Computed values

LaBi5O9 in Cm | a fit to the RPA's screening (on r²SCAN's bands) | screening parameter μ 1.31 Å⁻¹